Computed values

AlBN₂ (Cm, monoclinic), biaxially strained by -0.75% in the (001) plane | rev-vdW-DF2 | lowest zone-center optical phonon frequency (negative if imaginary): 239.4 1/cm | Tr(κ_L)/3 at 300 K: 197.6 W m-1 K-1 | Tr(κ_L)/3 at 300 K with zero isotopic mass variance: 203.9 W m-1 K-1
famatinite (Cu₃SbS₄) | PBEsol | lowest zone-center optical phonon frequency (negative if imaginary): 75.22 1/cm
Ba2PbSnSe3S (Pm), -1% uniaxial strain along [001] | PET-OMat-S (machine-learned potential) | lowest zone-center optical phonon frequency (negative if imaginary): 22.28 1/cm
wurtzite magnesium telluride, biaxially strained by +0.75% in the (0001) plane | HSE12s | lowest zone-center optical phonon frequency (negative if imaginary): 42.72 1/cm
Sn₅GeSe₆ (C2/m, monoclinic) | PET-MAD-S 1.6 (machine-learned potential) | lowest zone-center optical phonon frequency (negative if imaginary): -79.33 1/cm
cubic antiperovskite Ca3GeO (Pm-3m), at 8 GPa | SOGGA11 | lowest zone-center optical phonon frequency (negative if imaginary): 121.2 1/cm
W3Si4 (I4/mmm), +3.38% shear strain between [110] and [001] | r2SCAN | lowest zone-center optical phonon frequency (negative if imaginary): 130.1 1/cm
AgIrS2 (R3m), on the lattice of KIrS2 | r2SCAN | lowest zone-center optical phonon frequency (negative if imaginary): -36.41 1/cm